Computed values

Within PBEsol, monoclinic Ni2PAs [No. 12] is found to have a cell volume per atom of 13.0 Å^3/atom.